Simulation summary

formula, space group, method, result
GaLa₂Te, "Cmcm, no. 63", PET-MAD-S 1.6 (machine-learned potential), min. optical phonon freq. at Γ (imag. as negative) 29.94 cm⁻¹
LuSmSi, "I4/mmm, no. 139", DFT (r2SCAN), average DOS within approximately ±0.2 eV of the Fermi level 1.553 states/eV per atom; spin polarisation in the vicinity of the Fermi level 85.98 %; maximum atom-resolved spin moment 5.395 Bohr magnetons
K2PdF3Cl, Amm2, DD-r²SCANH, computed bandgap energy 6.0 eV
InKCs₂Cl₄, "Cm, no. 8", SevenNet-0 (machine-learned potential), V/N 39 Å^3/atom